compound	symmetry	system	theory	remark	Q at fixed vacancy concentration [eV]
RuAl	Pm-3m	vacancy-mediated migration of Cd, replacing ruthenium, with a ruthenium-site vacancy as its partner	optB86b-vdW on r2SCAN geometries	the same calculation in r2SCAN missed its lab check; an upper bound	2.12